Calculated properties

Within r²SCAN+U, monoclinic AlNi3LiO5 [C2/m, #12] is found to have a highest magnetic moment on any atom of 1.68 μ_B, a saturation magnetic polarisation J_s of 0.00 T and an energy change from FM to the most stable non-FM ordering of -65 meV per magnetic atom.

Within r²SCAN+rVV10, Ca6MoO8 [Fm-3m] is found to have a highest magnetic moment on any atom of 1.05 μ_B and a saturation magnetic polarisation J_s of 0.00 T.

orthorhombic CrCeN2 [Pnma, #62] was studied in PBEsol, where its highest magnetic moment on any atom equals 1.50 μ_B, its saturation magnetic polarisation J_s equals 0.00 T, its absolute spin polarisation at the Fermi level equals 0.00 % and its energy change from FM to the most stable non-FM ordering equals -55 meV per magnetic atom.

monoclinic RuZnLaSrO6 [P21, #4] was studied in r²SCAN, where its highest magnetic moment on any atom equals 1.53 μ_B, its saturation magnetic polarisation J_s equals 0.00 T and its energy change from FM to the most stable non-FM ordering equals -17 meV per magnetic atom.

cubic Cr22MoC6 [Fm-3m, #225] was studied in r²SCAN, where its highest magnetic moment on any atom equals 2.31 μ_B, its saturation magnetic polarisation J_s equals 0.00 T and its absolute spin polarisation at the Fermi level equals 0.00 %.

Experimentally, CoFe3 (phase not stated) has a saturation magnetisation of 2.504 T (298 K). Within r²SCAN, hexagonal CoFe3 [P-6m2, #187] is found to have a highest magnetic moment on any atom of 2.84 μ_B, a saturation magnetic polarisation J_s of 2.49 T, an absolute spin polarisation at the Fermi level of 73 % and an energy change from FM to the most stable non-FM ordering of 45 meV per magnetic atom.

O3-Ni2Na3SbO6 was studied in r²SCAN+U, where its highest magnetic moment on any atom equals 1.70 μ_B, its saturation magnetic polarisation J_s equals 0.00 T and its energy change from FM to the most stable non-FM ordering equals -2 meV per magnetic atom.

tetragonal CuBa2TeO6 [I4/mmm, #139] was studied in r²SCANh, where its highest magnetic moment on any atom equals 0.74 μ_B, its saturation magnetic polarisation J_s equals 0.00 T and its energy change from FM to the most stable non-FM ordering equals -22 meV per magnetic atom.